## H$_{4}$MoV$_{3}$ (C2/m, #12)
r2SCAN results
net magnetic moment: 0.00 μB/atom

## AsCu$_{4}$KS$_{4}$ (P2$_{1}$, #4)
r2SCAN results
net magnetic moment: 0.00 μB/atom

## S$_{2}$SnSr (Pm, #6)
vdW-DF-cx results
net magnetic moment: 0.00 μB/atom

## Ag$_{2}$Sn (Pnma, #62)
r2SCAN results
net magnetic moment: 0.00 μB/atom

## Al$_{9}$Os$_{3}$Th$_{2}$ (Cmcm, #63)
r2SCAN results
net magnetic moment: 0.00 μB/atom

## GeRuSbY (Immm, #71)
r2SCAN results
net magnetic moment: 0.00 μB/atom

## AsCs$_{8}$F$_{21}$Hf$_{4}$ (Pm, #6)
r2SCAN results
net magnetic moment: 0.00 μB/atom

## AlBr$_{4}$K (I4$_{1}$/a, #88)
r²SCAN+rVV10 results
net magnetic moment: 0.00 μB/atom